Within r2SCAN+rVV10, In2SnTe3 (indium tin telluride) in P3m1 is found to have a cell volume per atom of 35.3 Å^3/atom.
Y3RhO in Pnma was studied in GGA-PBEsol, where its resistivity ρ at 300 K equals 175.5 uOhm cm.
Zr2OsPtSb2 (zirconium osmium platinum antimonide) in P-4m2 was studied in GGA-PBEsol, where its computed min. direct gap equals 1.31 eV.
Within r²SCAN, Lu4B6O15 in R3 is found to have a magnetic moment per atom of 0.00 μB/atom.